DFT results

SiTe2 (silicon ditelluride) (space group P21/c) was studied in DD-RSH-CAM with r²SCAN's spin-orbit coupling, where its calculated band-gap energy equals 1.9 eV.

Ba2AsCl (space group R-3m) was studied in HSE06+D3, where its calculated band-gap energy equals 1.7 eV.

Within DFT (r2SCAN), WCoYO6 (space group Pna21) is found to have a calculated band-gap energy of 1.3 eV.

WTeSe (space group P63mc) was studied in DD-r²SCANH with spin-orbit coupling, where its calculated band-gap energy equals 1.1 eV.